Computed values

crystal; symmetry; system; functional; result
Au2 Co1 In1 Pd1; P3m1, no. 156; magnesium substituting for indium, 1 in 6; PBEsol+DMFT; "max. long-lived d moment (PM state) 1.911 μ_B; max. d-shell μ_inst 1.986 μ_B"
Ca1 F2; Fm-3m, no. 225; manganese substituting for calcium, 1 in 8; PBEsol+DMFT; "max. long-lived d moment (PM state) 4.938 μ_B; max. d-shell μ_inst 4.944 μ_B"
O1 Ru1 Zr3; Cmcm, no. 63; (110) slab, 9.4 Å film; PBEsol+DMFT; "max. long-lived d moment (PM state) 0.088 μ_B; max. d-shell μ_inst 1.520 μ_B; quasiparticle mass renormalization 1.027"
Fe11 Si5; Pm-3m, no. 221; antimony substituting for iron (next to 8 Fe), 1 in 22; PBEsol+DMFT; "max. long-lived d moment (PM state) 2.409 μ_B; max. d-shell μ_inst 2.650 μ_B"
CrSb3S8; R-3m; -; PBEsol+DMFT; "max. long-lived d moment (PM state) 2.347 μ_B; max. d-shell μ_inst 2.820 μ_B"
Fe2Nb2O7; C2/m; (010) surface, 12.1 Å film; PBEsol+DMFT; "max. long-lived d moment (PM state) 3.852 μ_B; max. d-shell μ_inst 3.875 μ_B"
Al2 Fe1 Mn1; I-4m2, no. 119; -; PBEsol+DMFT; "max. long-lived d moment (PM state) 2.486 μ_B; max. d-shell μ_inst 2.909 μ_B"
Au1 Pt5; P4/mmm, no. 123; nickel substituting for platinum (site 3 of 3), 20% Ni; PBEsol+DMFT; "max. long-lived d moment (PM state) 0.383 μ_B; max. d-shell μ_inst 1.067 μ_B"
Ni2 P3 V1; Pmc2_1, no. 26; -; PBEsol+DMFT; "max. long-lived d moment (PM state) 0.131 μ_B; max. d-shell μ_inst 1.802 μ_B; quasiparticle mass renormalization 1.176"
ferrite (Fe); -; substitutional beryllium dopant, 1 in 32; PBEsol+DMFT; "max. long-lived d moment (PM state) 1.959 μ_B; max. d-shell μ_inst 2.453 μ_B"
Al1 In1 Ti2; P4/mmm, no. 123; (110) slab, 4.1 Å film; PBEsol+DMFT; "max. long-lived d moment (PM state) 0.780 μ_B; max. d-shell μ_inst 1.779 μ_B; quasiparticle mass renormalization 1.998"
WMoGe4; P4/mmm; (110) surface, 4.7 Å film; PBEsol+DMFT; "max. long-lived d moment (PM state) 0.234 μ_B; max. d-shell μ_inst 1.811 μ_B; quasiparticle mass renormalization 1.081"